Task: estimate the r2SCAN+rVV10 result for rhombohedral MnSnTe2 (space group R-3m).
Answer: average volume per atom 28.1 Å^3/atom